Hf5B6 in #65 by r²SCAN => net magnetization 0.00 μ_B/atom
Mg2GaSbN4 in #31 by G0W0 from r²SCAN => offset of the lowest direct bandgap above the fundamental bandgap in one-shot GW before excitonic corrections 0.00 eV
CdGaSbTe (01-15) surface in #160 by r²SCAN+rVV10 (remark: may be polar) => surface energy per unit area 0.60 J m-2
Ca4Sn3O10 in #64 by r²SCANh => cell volume per atom 13.5 Å3/atom